Formula, Space group, System, Functional, Theoretical smallest direct gap [eV]
LuAgSe2, No. 19, +1.2% [100] uniaxial strain, AM05, 1.221
Ag2LiScF6, No. 225, at 6 GPa, HSE03, 4.483